Computed values

| Formula | Symmetry | Case | Method | Remark | Result |
|---|---|---|---|---|---|
| the gas-phase reaction MoCl4(OH) → MoCl4 + OH | - | - | PBE0-D3(BJ) | not checked against measurements | bond dissociation energy at 298 K (as an enthalpy) 237.2 kJ/mol; reaction entropy at 298 K and 1 bar 142 J/(mol K) |
| vacant O site near the boundary between non-crystalline SiO$_{2}$ and non-crystalline InGaZnO$_{4}$ (model 2) | - | 1.3 Å into the amorphous InGaZnO4 from interface 2, total charge 0, reaction: the O vacancy + H2 → 2 H on its cations | HISS | one path at one site in one model; an end point may not be fully relaxed; more than one step, with one saddle converged; not checked against measurements | transition-state energy relative to the isolated neutral site and gas-phase H$_{2}$ 1.77 eV |
| Mo at the coincidence interface of Ru(0001) with two sheets of graphene | - | one solute atom per 0.82 nm², matched at 13:16 surface cells, rotated by 13.9°, graphene strained by -1% and -1% | rev-vdW-DF2 | the same calculation in r2SCAN missed its lab check; an idealized interface, with no sites tried inside the graphene | solute-induced change in the work of separation per solute atom in the Rice-Wang model, solute on the Ru side after fracture (negative = embrittling) 0.04 eV |
| the gas-phase dissociative ionization e⁻ + Si(vinyl) → Si⁺ + C2H3 + 2 e⁻ | - | - | B2GP-PLYP-D3(BJ)//ωB97X-D3(BJ) | not checked against measurements | E$_{th}$ (thermochemical, 0 K) 11.41 eV |
| aqueous conversion of [Cu(NO3)(OH)(H2O)3] (square pyramidal, doublet, ligand bound by 1 O) to [Cu(NO3)(OH)(H2O)4] (octahedral, doublet, ligand bound by 1 O) | - | balanced by liquid water; ligand, in any protonation state: nitrate | r²SCAN-D4/SMD//B3LYP-D4 with no outer waters | not checked against measurements | standard-state Gibbs free energy change (25 °C) 8.5 kJ/mol |
| a-SiO_x with x = 1.75 (simulation cell: Si$_{40}$O$_{70}$) | - | one Ar atom, bottleneck of one cell, ring = 7 Si + 6 O, d(bottleneck center–nearest atom) = 2.44 Å in the unperturbed host, guest–host d$_{min}$ = 2.71 Å for Ar···O | PBE0-D3(BJ) on r²SCAN+rVV10 geometries | not checked against measurements; the glass is a bond-switching model | overall permeation barrier along the optimal minimum-energy path (MEP) through the glass, referenced to the isolated gas species 0.74 eV; energy barrier for diffusion along the easiest path through the glass (highest point minus lowest-energy site) 0.97 eV |
| solid Ga2(C10H22N2O2)(iPr)4 (C10H22N2O2 has SMILES CC(C)(C)N([O-])CCN([O-])C(C)(C)C) | - | molecular crystal, space group P21/c, 4 formula units per primitive cell | rev-vdW-DF2 | - | density ρ 1.310 g/cm3; length of the crystallographic unique axis 9.391 angstrom |
| beta-Si3N4 | P63/m | C on Si's site next to P on Si's site, charge +1, atom: P with 4 N at 1.55 to 1.69 Å, part of the defect | HSE06 ΔSCF on r²SCAN geometries | such values missed their lab check, which had only other elements | P 2p binding energy minus that of phosphorus substituting for silicon in charge state +1 -1.07 eV |
| an extra Al atom in silicon-rich hydrogenated amorphous silicon nitride (SiN:H) with 13% H | - | Fermi level at mid-gap | r²SCAN+rVV10 on r²SCAN geometries | not checked against measurements; the glass is a bond-switching model | energetically favoured charge state 1 e |
| clean anatase TiO$_{2}$(101) surface | - | Cl atom (in Cl3MoO; bonded to Mo; Cl-Mo 2.29 Å) of reacted MoOCl4 (split into Cl3MoO (on O and Ti) and Cl (on Ti)), 0.86 nm⁻² coverage | HSE06 ΔSCF on r²SCAN+rVV10 geometries | not checked against measurements; other products may be lower | Cl 2p3/2 core-level shift with respect to Mo-bound Cl in gaseous MoOCl$_{4}$ -1.52 eV |
| monoclinic ZrO2 | P21/c | Cl on O's site next to interstitial H, charge 0, at a 3-fold site of O, C1 symmetry, local vibrational mode: the 2nd highest of 3 | RPBE at r²SCAN's lattice | - | harmonic vibrational frequency (72-site supercell, single k-point) 1137 1/cm |
| a-In-Ga-O (cation ratio In:Ga = 3:1) | - | O atom (bonded to 3 In and 1 Ga; 3.35 Å from the defect) at an O vacancy holding one H (charge -1; as H on metal; the missing O was bonded to 2 In and 1 Ga; nearest metals In at 2.0 Å, In at 2.0 Å, In at 3.4 Å, In at 3.4 Å and In at 3.5 Å) | r²SCAN | such values missed their lab check; a learned potential made the glass; metals trap two of the electrons, and in HSE06 such forms are almost never as stable as charge +1 | electric quadrupole coupling constant C_Q of the O-17 nucleus 1.82 MHz; quadrupolar asymmetry 0.73 |
| 4H-carborundum | - | substitutional Br impurity at the C site, 4H polytype, C(h) site, q = +3, no phonon-carrier scattering, defect concentration 1×10²⁰ cm⁻³ | HSE06 (partly with r²SCAN force constants) + T-matrix and Boltzmann transport | the same calculation in r2SCAN missed its lab check on dopants that give free carriers; the defect's scattering is probably a little low; from a small supercell, whose images affect the defect strongly | mean phonon-defect scattering rate τ⁻¹ at 2 THz from the force-constant perturbation V$_{K}$ alone 0.13 ns⁻¹; mean phonon-defect scattering rate τ⁻¹ at 3 THz from the force-constant perturbation V$_{K}$ alone 0.68 ns⁻¹; mean phonon-defect scattering rate τ⁻¹ at 4 THz from the force-constant perturbation V$_{K}$ alone 2.4 ns⁻¹; mean phonon-defect scattering rate τ⁻¹ at 6 THz from the force-constant perturbation V$_{K}$ alone 25 ns⁻¹; mean phonon-defect scattering rate τ⁻¹ at 8 THz from the force-constant perturbation V$_{K}$ alone 170 ns⁻¹; mean phonon-defect scattering rate τ⁻¹ at 12 THz from the force-constant perturbation V$_{K}$ alone 94 ns⁻¹ |
| absorbed moisture (a single H2O, molecular or as two -OH groups) in amorphous indium-gallium-zinc oxide with a metal atom ratio of 1:2:1 | - | Fermi level at the conduction band minimum, against water vapour | r²SCAN | a learned potential made the glass; not checked against measurements, and a related check on crystals missed; without dispersion | standard deviation over sites beside voids of the formation energy (charge 0, as two hydroxyls) 0.24 eV; standard deviation over sites beside voids of the formation energy (charge 0, as a whole molecule) 0.20 eV |
| surface monovacancy on fcc Cu(311) | - | ideal bulk termination | PBEsol | the same calculation in r2SCAN missed its lab check on pure metals' adatoms | migration energy along [0$\bar{1}$1] 0.59 eV; activation energy Q for diffusion in the [0$\bar{1}$1] direction, including formation and migration 0.90 eV; migration energy barrier transverse to [0$\bar{1}$1] 0.94 eV; defect formation energy plus migration barrier across [0$\bar{1}$1] 1.25 eV |
| aluminium nitride | P6$_{3}$mc, No. 186 | Mg solute atom at an Al lattice site near the I1 SF on (0001), -1 charge state, referenced to the corresponding bulk site on the energetically favored side of the polar fault | PBEsol on rescaled r²SCAN geometries (VASP) | not checked against measurements; uncertain by about 0.01 eV from the potential step across the fault | relative energy of the site in a cubic-stacked layer 1.0 Å from the fault centre towards the anion-terminated face 0.198 eV; E$_{site}$ at d = 1.6 Å from the fault center (cation-face side, hexagonal layer) 0.074 eV; E$_{site}$ at d = 4.0 Å from the fault center (cation-face side, hexagonal layer) 0.000 eV |
| the gas-phase reaction AlH3 + H2O → AlH2(OH) + H2 | - | - | PBE0-D3(BJ) | not checked against measurements; the reactants first form a complex; the barrier from the reactants' complex may be much higher | single-step enthalpy barrier at 298 K from separated reactants -32.6 kJ/mol; entropy of the transition state relative to the separated reactants at 298 K and 1 bar, single step -130 J/(mol K) |
| unsaturated bond on a Ga atom bonded to three N atoms, close to the interface of SiO$_{2}$ on the polar faces of GaN | - | interface 1 (SiO$_{2}$ on Ga-polar GaN(0001)), 0.7 Å into the GaN | TASK | one site in one model; the same calculation in HSE06 failed its lab check on Si and SiC | defect transition level (+1/0) above E$_{V}$ of GaN 2.44 eV |
| gaseous hydridodimethylaluminium (AlHMe2) | - | Al atom (bonded to H and 2 C), isolated molecule | r²SCAN+rVV10 | - | d_Al-H 1.59 angstrom; d_Al-C 1.95 angstrom |
| Na adatom on free-standing 1L 1H-MoS$_{2}$ with one top-face S atom exchanged for O | - | landing site when arriving from above | r²SCAN+rVV10 | the spin state depends on the k-mesh | Hirshfeld moment on Na 0.00 Bohr magnetons; total magnetic moment 1 Bohr magnetons |
| thermal-mode ALD of CoAl, step 1 Co(CH$_{2}$CHCH$_{2}$)(CO)$_{3}$, step 2 AlH(CH$_{3}$)$_{2}$, on the CoAl(110) growth surface with both Al and Co in the terminating layer | - | doses: 10 Pa for 2 s then 100 Pa for 10 s, with 5 s purges | a mean-field microkinetic model on rev-vdW-DF2 (worse than guessing on published processes) | this model missed its lab check; growth from the precursor alone may be false; the model has no sink for the precursor's carbon, so any that stays limits growth; by-products leave only because the model's crowding weakens their binding; unlimited, CVD-like growth from an endless supply of gas, off the film's composition, with solid C favoured; the co-reactant alone keeps depositing its own metal | net Al GPC at 200 °C 3.8 atoms/nm²; net Co GPC at 200 °C 2.1 atoms/nm²; net Al GPC at 300 °C 520 atoms/nm²; net Co GPC at 300 °C 2.2 atoms/nm²; net Al GPC at 400 °C 21000 atoms/nm²; net Co GPC at 400 °C 2.4 atoms/nm² |
| amorphous InGaZnO_x (In/Ga/Zn molar ratio 2/1/1) | - | Zn atom (bonded to 4 O at 1.88 to 2.00 Å), undefected host, quenched structure no. 4 | LAK on r²SCAN geometries | such values missed their lab check; a learned potential made the glass | C_Q (e²qQ/h) of ⁶⁷Zn 16.5 MHz |
| F atom at the Mo/Ta coincidence interface with Mo(110) ∥ bcc Ta(110) | - | Γ = 1/0.63 atoms/nm², 9:8 interface supercell, twisted by 19.5°, Ta lattice strained 1.1% and 1.1% | r²SCAN | not checked against measurements; an idealized interface, with no sites tried inside the Ta; an atom of the conductor has entered the other material; a lower, rearranged form isn't counted | segregation energy at the most stable site, relative to a substitutional site in bulk Mo (negative = favorable segregation) -2.12 eV |
| the aqueous cleavage of the Si-C bond of Si(OH)3-CH2CH2SiH3 (a cluster model of SiC or SiCO) by acid hydrolysis with H3O⁺ | - | 3 further explicit waters, etchant at 1 mol/L, dissociative path | LC-ωPBE-D3(BJ)/SMD//B3LYP-D4 | this method missed its lab check; probably too high, as the hydronium must stay beside the bond | overall free-energy barrier ΔG‡ (25 °C, largest climb from the reactants or any earlier minimum) 186.2 kJ/mol; log10 of the reaction rate per bond in 1/s from the Eyring equation at 25 °C with 1 M etchant -19.8 |